Formula; Space group; Case; Functional; Remark; Result
K2NiBr5; I4mm; -; LDA; doubtful: it includes the strain energy of another functional's geometry; heat of formation -1.29 eV atom⁻¹
Hg4STe3; No. 156; -; vdW-DF2; -; theoretical electronic band gap 0.00 eV
Fe2Zn2OSe3; No. 21; -; HISS; doubtful; theoretical electronic band gap 2.61 eV
Sn3GeO8; No. 115; pressure: 2.5 GPa; LDA; -; "⟨ε∞⟩ 3.951; zero-frequency electronic refractive index (directional average) 1.988; optical anisotropy Δn (ne − no) 0.013"